zinc blende ZnS in F-43m, interstitial Cu, at the chemical-potential limit giving the lowest formation energy, Δμ(Cu) = 0 eV (elemental reference) / r2SCAN with HSE06 band edges (remark: a lower state may be missing; not checked against measurements) / defect formation energy of the +1 charge state for EF at the valence band edge: -0.17 eV / defect formation energy of the -1 charge state for EF at the valence band edge: 6.47 eV / formation energy (EF = Eg/2): 1.52 eV
MgZnSe2 in P-4m2, B at the Zn position, ordered phase of the alloy, optimal growth conditions for incorporation, chemical potentials of -0.41 eV (B) and -1.59 eV (Zn) relative to their elemental references / r2SCAN+rVV10 with HSE06 band edges (remark: not checked against measurements) / defect formation energy of the +1 charge state for EF at the valence band edge: -0.08 eV / defect formation energy of the -1 charge state for EF at the valence band edge: 5.44 eV / formation energy (EF = Eg/2): 1.39 eV
Ge4Se3S in P-1, Pd at the Ge position, ordered alloy, Wyckoff 2i, coordinated by 1 S and 2 Se at an average distance of 2.53 Å, most favourable growth limit, chemical potentials relative to the elemental phases of -0.94 eV (Pd) and 0 eV (Ge) / r2SCAN+rVV10 with HSE06 band edges (remark: not checked against measurements) / defect formation energy of the 0 charge state for EF at the valence band edge: 1.63 eV / defect formation energy of the -1 charge state for EF at the valence band edge: 2.19 eV / defect formation energy of the -2 charge state for EF at the valence band edge: 2.87 eV / formation energy (EF = Eg/2): 1.42 eV
MgZn7Se8 in F-43m, Cl on Se's site, an ordered alloy, on the 16e site with 3 Zn + 1 Mg neighbours at a mean 2.47 Å, in the growth that favours it most, with chemical potentials relative to the elements of -2.62 eV for Cl and -1.7 eV for Se / r2SCAN with HSE06 band edges + a hydrogenic model with r2SCAN's band mass (remark: not checked against measurements) / defect formation energy of the 0 charge state for EF at the valence band edge: 1.78 eV